Simulation summary

formula, system, functional, remark, result
amorphous Ga-Zn mixed oxide with a molar Ga-to-Zn ratio of 1:1, "O atom (neighbours Ga at 1.81 Å (which has 4 O), Zn at 1.89 Å (4 O), Zn at 1.95 Å (4 O); 2.65 Å from the defect) at interstitial H (charge -1; as H on metal; nearest metals Zn at 1.6 Å, Zn at 1.7 Å, Ga at 2.8 Å, Ga at 3.3 Å and Zn at 3.4 Å)", HSE06 on r2SCAN geometries, such values missed their lab check; a learned potential made the glass; usually not the lowest form at this charge; includes a lasting rearrangement of the glass, ¹⁷O QCC (C_Q) 4.94 MHz; EFG asymmetry parameter η 0.39
amorphous In-Zn mixed oxide with a molar In-to-Zn ratio of 2:1, "O atom (bonded to 3 In; 2.83 Å from the defect) at interstitial H (charge -1; as H on metal; nearest metals Zn at 1.9 Å, In at 2.0 Å, Zn at 2.1 Å, Zn at 2.8 Å and In at 3.3 Å)", LAK on r2SCAN geometries, such values missed their lab check; a learned potential made the glass; usually not the lowest form at this charge, ¹⁷O QCC (C_Q) 3.35 MHz
"amorphous mixed oxide of indium, gallium and zinc in the atomic proportions 3:1:1", "O atom (bonded to 3 In and 1 Zn; 2.66 Å from the defect) at an O vacancy with one H 4.0 Å away (charge -1; as H on metal; the missing O was bonded to 2 In and 2 Zn; the metals nearest to the vacant site are Ga at 1.6 Å, In at 1.6 Å, Zn at 2.1 Å, Ga at 3.2 Å and Zn at 3.4 Å)", HSE06 on r2SCAN geometries, "such values missed their lab check; a learned potential made the glass; it may ionize in a larger cell; metals trap two of the electrons, and in HSE06 such forms are almost never as stable as charge +1", ¹⁷O QCC (C_Q) 3.34 MHz
"amorphous mixed oxide of indium, gallium and zinc in the atomic proportions 1:4:1", "O atom (bonded to 3 Ga and 1 Zn at 1.83 to 2.24 Å), pristine, quenched model 8", HSE06 on r2SCAN geometries, such values missed their lab check; a learned potential made the glass, ¹⁷O QCC (C_Q) -3.02 MHz
"amorphous mixed oxide of indium, gallium and zinc in the atomic proportions 5:1:6", "O atom (bonded to 2 In and 2 Zn; 3.01 Å from the defect) at an O vacancy (charge 0; the missing O was bonded to 4 Zn; nearest metals Zn at 1.6 Å, Zn at 1.6 Å, Zn at 1.7 Å, Zn at 2.1 Å and Ga at 3.5 Å)", HSE06 on r2SCAN geometries, such values missed their lab check; a learned potential made the glass, ¹⁷O QCC (C_Q) 4.11 MHz
"amorphous mixed oxide of indium, gallium and zinc in the atomic proportions 2:3:1", "O atom (bonded to 2 Ga and 1 Zn; 3.17 Å from the defect) at an O vacancy holding one H (charge +1; as H on metal; the missing O was bonded to 1 In, 2 Ga and 1 Zn; nearest metals Ga at 2.0 Å, Zn at 2.1 Å, In at 2.3 Å, Ga at 2.4 Å and Ga at 3.4 Å)", LAK on r2SCAN geometries, such values missed their lab check; a learned potential made the glass; includes a lasting rearrangement of the glass, ¹⁷O QCC (C_Q) 4.96 MHz
amorphous In-Zn oxide (In:Zn = 1:1), "O atom (bonded to 2 In and 2 Zn at 1.95 to 2.35 Å), defect-free, quenched sample 6", DFT-r2SCAN, such values missed their lab check; a learned potential made the glass, ¹⁷O QCC (C_Q) -1.64 MHz; EFG asymmetry parameter η 0.65
"amorphous mixed oxide of indium, gallium and zinc in the atomic proportions 4:2:3", "O atom (bonded to 1 In and 2 Zn; to 1 In, 1 Ga and 2 Zn without the defect; 2.81 Å from the defect) at an O vacancy holding one H (charge -1; as H on metal; the missing O was bonded to 1 In, 1 Ga and 1 Zn; nearest metals Ga at 1.8 Å, Zn at 2.5 Å, In at 2.6 Å, Zn at 3.0 Å and In at 3.5 Å)", DFT-r2SCAN, "such values missed their lab check; a learned potential made the glass; it may ionize in a larger cell; metals trap two of the electrons, and in HSE06 such forms are almost never as stable as charge +1", ¹⁷O QCC (C_Q) 3.85 MHz; EFG asymmetry parameter η 0.79
"amorphous mixed oxide of indium, gallium and zinc in the atomic proportions 2:1:3", "O atom (bonded to 1 Ga and 2 Zn; 3.86 Å from the defect) at interstitial H (charge -1; as H on metal; nearest metals Ga at 1.6 Å, In at 1.9 Å, Zn at 2.7 Å, Zn at 3.0 Å and Ga at 3.2 Å)", HSE06 on r2SCAN geometries, such values missed their lab check; a learned potential made the glass; usually not the lowest form at this charge, ¹⁷O QCC (C_Q) 3.70 MHz
melt-quenched amorphous InGaZnO4 (quench rate 3 K/ps), "O atom (bonded to 2 In, 1 Ga and 1 Zn; 3.08 Å from the defect) at an O vacancy with one H 2.3 Å away (charge -1; as H on metal; the missing O was bonded to 2 In and 1 Ga; the metals nearest to the vacant site are Ga at 1.4 Å, In at 1.8 Å, In at 2.2 Å, Ga at 3.3 Å and Zn at 3.5 Å)", DFT-r2SCAN, "such values missed their lab check; a learned potential made the glass; metals trap two of the electrons, and in HSE06 such forms are almost never as stable as charge +1", ¹⁷O QCC (C_Q) 2.60 MHz; EFG asymmetry parameter η 0.64
amorphous In-Ga mixed oxide with a molar In-to-Ga ratio of 1:5, "O atom (bonded to 3 Ga; 2.66 Å from the defect) at an O vacancy holding one H (charge -1; as H on metal; the missing O was bonded to 1 In and 2 Ga; nearest metals Ga at 1.4 Å, Ga at 1.6 Å, In at 2.4 Å, Ga at 2.8 Å and Ga at 3.4 Å)", DFT-r2SCAN, "such values missed their lab check; a learned potential made the glass; metals trap two of the electrons, and in HSE06 such forms are almost never as stable as charge +1", ¹⁷O QCC (C_Q) 5.56 MHz; EFG asymmetry parameter η 0.67
amorphous In-Ga mixed oxide with a molar In-to-Ga ratio of 1:2, "O atom (bonded to 2 In and 2 Ga at 1.92 to 2.27 Å), pristine, quenched model 5", HSE06 on r2SCAN geometries, "such values missed their lab check; a learned potential made the glass; the sign means little, as η is near 1", ¹⁷O QCC (C_Q) 1.27 MHz
"amorphous mixed oxide of indium, gallium and zinc in the atomic proportions 1:2:1", "O atom (bonded to 2 In, 1 Ga and 1 Zn at 1.92 to 2.30 Å), pristine, quenched model 7", HSE06 on r2SCAN geometries, such values missed their lab check; a learned potential made the glass, ¹⁷O QCC (C_Q) 3.76 MHz
"amorphous mixed oxide of indium, gallium and zinc in the atomic proportions 5:1:3", "O atom (bonded to 2 In and 1 Ga at 1.87 to 2.14 Å), pristine, quenched model 6", DFT-r2SCAN, such values missed their lab check; a learned potential made the glass, ¹⁷O QCC (C_Q) 2.92 MHz; EFG asymmetry parameter η 0.47
amorphous In-Zn mixed oxide with a molar In-to-Zn ratio of 1:2, "O atom (bonded to 2 In and 2 Zn; 3.58 Å from the defect) at interstitial H (charge -1; as H on metal; nearest metals Zn at 1.6 Å, In at 1.8 Å, Zn at 2.4 Å, Zn at 2.9 Å and Zn at 3.1 Å)", DFT-r2SCAN, such values missed their lab check; a learned potential made the glass; usually not the lowest form at this charge, ¹⁷O QCC (C_Q) -3.29 MHz; EFG asymmetry parameter η 0.68
am-Ga2O3, "O atom (bonded to 3 Ga; 2.88 Å from the defect) at an O vacancy (charge 0; the missing O was bonded to 3 Ga; nearest metals Ga at 1.7 Å, Ga at 1.7 Å, Ga at 2.1 Å, Ga at 3.1 Å and Ga at 3.2 Å)", HSE06 on r2SCAN geometries, "such values missed their lab check; a learned potential made the glass; the sign means little, as η is near 1", ¹⁷O QCC (C_Q) 3.95 MHz
amorphous In-Ga mixed oxide with a molar In-to-Ga ratio of 3:1, "O atom (bonded to 3 In; 2.97 Å from the defect) at interstitial H (charge -1; as H on metal; nearest metals In at 1.9 Å, In at 1.9 Å, In at 2.4 Å, In at 3.1 Å and In at 3.2 Å)", HSE06 on r2SCAN geometries, such values missed their lab check; a learned potential made the glass; usually not the lowest form at this charge, ¹⁷O QCC (C_Q) 5.09 MHz
amorphous In-Ga mixed oxide with a molar In-to-Ga ratio of 2:1, "O atom (neighbours Ga at 1.91 Å (which has 4 O), Ga at 1.98 Å (5 O), In at 2.27 Å (6 O), In at 2.40 Å (3 O); 2.51 Å from the defect) at an O vacancy with one H 2.6 Å away (charge -1; as H on metal; the missing O was bonded to 2 In and 1 Ga; the metals nearest to the vacant site are In at 1.4 Å, In at 1.9 Å, Ga at 2.2 Å, In at 3.4 Å and In at 3.4 Å)", HSE06 on r2SCAN geometries, "such values missed their lab check; a learned potential made the glass; metals trap two of the electrons, and in HSE06 such forms are almost never as stable as charge +1", ¹⁷O QCC (C_Q) -4.57 MHz; EFG asymmetry parameter η 0.58
"amorphous mixed oxide of indium, gallium and zinc in the atomic proportions 3:2:1", "O atom (bonded to 1 In and 2 Ga; 2.58 Å from the defect) at interstitial H (charge -1; as H on metal; nearest metals Ga at 1.7 Å, Zn at 1.7 Å, Ga at 2.4 Å, In at 2.9 Å and In at 2.9 Å)", DFT-r2SCAN, such values missed their lab check; a learned potential made the glass; usually not the lowest form at this charge, ¹⁷O QCC (C_Q) 4.76 MHz; EFG asymmetry parameter η 0.62
amorphous In2O3, "O atom (bonded to 4 In; 3.12 Å from the defect) at an O vacancy holding one H (charge +1; as H on metal; the missing O was bonded to 4 In; nearest metals In at 2.0 Å, In at 2.3 Å, In at 2.4 Å, In at 2.8 Å and In at 4.0 Å)", HSE06 on r2SCAN geometries, such values missed their lab check; a learned potential made the glass, ¹⁷O QCC (C_Q) 3.51 MHz
amorphous Ga-Zn oxide (Ga:Zn = 1:2), "O atom (bonded to 1 Ga and 3 Zn; 3.10 Å from the defect) at an O vacancy with one H 3.8 Å away (charge -1; as H on metal; the missing O was bonded to 2 Ga and 1 Zn; the metals nearest to the vacant site are Zn at 1.7 Å, Ga at 1.8 Å, Zn at 2.1 Å, Zn at 2.4 Å and Zn at 2.8 Å)", DFT-r2SCAN, "such values missed their lab check; a learned potential made the glass; metals trap two of the electrons, and in HSE06 such forms are almost never as stable as charge +1", ¹⁷O QCC (C_Q) 1.79 MHz; EFG asymmetry parameter η 0.85
"amorphous mixed oxide of indium, gallium and zinc in the atomic proportions 1:1:2", "O atom (bonded to 3 In and 1 Zn; 3.55 Å from the defect) at an O vacancy with one H 3.7 Å away (charge -1; as H on metal; the missing O was bonded to 2 Ga and 1 Zn; the metals nearest to the vacant site are Zn at 1.4 Å, In at 1.9 Å, Zn at 2.3 Å, Ga at 3.0 Å and Zn at 3.3 Å)", LAK on r2SCAN geometries, "such values missed their lab check; a learned potential made the glass; metals trap two of the electrons, and in HSE06 such forms are almost never as stable as charge +1", ¹⁷O QCC (C_Q) 1.45 MHz
amorphous In-Zn oxide (In:Zn = 1:5), "O atom (bonded to 1 In and 3 Zn; 2.56 Å from the defect) at interstitial H (charge -1; as H on metal; nearest metals In at 1.8 Å, Zn at 1.8 Å, Zn at 2.8 Å, Zn at 2.9 Å and Zn at 3.0 Å)", DFT-r2SCAN, such values missed their lab check; a learned potential made the glass; usually not the lowest form at this charge, ¹⁷O QCC (C_Q) 2.39 MHz; EFG asymmetry parameter η 0.46
amorphous Ga-Zn mixed oxide with a molar Ga-to-Zn ratio of 5:1, "O atom (bonded to 1 Ga and 3 Zn; 3.08 Å from the defect) at interstitial H (charge -1; as a hydroxyl; nearest metals Ga at 2.5 Å, Ga at 2.5 Å, Ga at 2.5 Å, Zn at 2.6 Å and Ga at 3.2 Å)", LAK on r2SCAN geometries, such values missed their lab check; a learned potential made the glass; metals trap two of the electrons, ¹⁷O QCC (C_Q) -2.40 MHz